DFT results

Q: What does HSE06 give for Al on Ga's site in ZnInGaO4 in R3m?
A: The only stable charge is 0.00 e.